{"formula": "orthorhombic zirconium disilicide", "sg": "Cmcm", "case": "hydrogen at an interstitial site, another low site, H next to 1 Si and 2 Zr, 1.47 Å from the nearest ideal Si site", "xc": "DFT (r2SCAN)", "minimum H-Si distance [angstrom]": 1.62, "minimum H-Zr distance [angstrom]": 2.03}
{"formula": "orthorhombic titanium disilicide", "sg": "Cmcm", "case": "hydrogen at an interstitial site, another low site, H next to 2 Si and 3 Ti, 1.77 Å from the nearest ideal Si site", "xc": "DFT (r2SCAN)", "minimum H-Si distance [angstrom]": 1.86, "minimum H-Ti distance [angstrom]": 1.94}